When AgCuF4 (P21/c) (strained +2.4% in shear between [001] and [010]) is calculated with PBE+D3(BJ) (remark: doubtful), the d_max from F to its first coordination shell is 1.869 Å.

We ran PBE on MnFe2CoNi8 (P4mm) and found that its theoretical density is 8.579 g/cm³, its nearest-neighbor distance averaged over all atoms is 2.499 Å, its unit cell dimension a is 3.541 Å, its unit-cell parameter c is 10.73 Å and its average nearest-neighbor distance at the 12-coordinate Co site is 2.508 Å.